- bimolecular oxidative-addition reaction between Pt(CH2CHCH2)2(g) and SiHCl3(g) producing PtH(CH2CHCH2)2(SiCl3)(g): ωB97X-D3(BJ) Pt Hirshfeld charge (first reactant) 0.27 e, length of the reacting Si–H bond in the second reactant 1.47 Å, MBO of the reacting Si–H bond in reactant 2 0.94, Hirshfeld partial charge on the Si atom of the second reactant 0.35 e
- the gas-phase oxidative addition PtCl2(CO)2 + PH3 → PtH(PH2)Cl2(CO)2: ωB97X-D3(BJ) Pt Hirshfeld charge (first reactant) 0.33 e, length of the reacting P–H bond in the second reactant 1.42 Å, MBO of the reacting P–H bond in reactant 2 0.98, Hirshfeld partial charge on the P atom of the second reactant 0.02 e